crystal; space group; case; functional; result; experimental value
TiSi2C3; P3m1; -; rev-vdW-DF2+SOC; directional harmonic mean hole mass ⟨1/mh*⟩⁻¹ 0.747 m₀; -
C15 LuIr2; -; -; r²SCAN; formation energy -0.88 eV/atom; -
rubidium dichloroiodide; P63/mmc, no. 194; -; PBEsol; mean atomic volume 45.8 Å³/atom; -
CaAg5Ga; I-4m2, no. 119; -; PBEsol; "C33 158.2 GPa; C44 14.82 GPa; Poisson's ratio (Voigt–Reuss–Hill average) 0.394; polycrystalline P-wave velocity 3.693 km s⁻¹; transverse sound velocity vt of the polycrystalline aggregate 1.543 km s⁻¹; Debye temperature ΘD from the average sound velocity 196.4 K"; -
YSc3In2N6; P3m1, no. 156; +1.5% (10-10) biaxial strain; r²SCAN; "E_strained − E_unstrained 7.022 meV per atom; average in-plane stress (tensile positive) 5.913 GPa"; -
AgCuHgGeSe4; I-4, no. 82; -0.5% (100) biaxial strain; LDA; "E_strained − E_unstrained 0.124 meV per atom; average in-plane stress (tensile positive) -0.183 GPa"; -
tungsten dioxide; Fm-3m, no. 225; -1% (001) biaxial strain; r²SCAN; "ρ0λ within the basal plane 6.745 10⁻¹⁶ Ω m²; c-axis resistivity scaling figure of merit (ρ0λ) 6.616 10⁻¹⁶ Ω m²; E_strained − E_unstrained -0.661 meV per atom; average in-plane stress (tensile positive) 0.423 GPa"; -
antimony(III) oxide; P-1, no. 2; -; HSE06+D3(BJ); theoretical bandgap energy 4.12 eV; Sb2O3 (phase not stated): band gap = 4.2 eV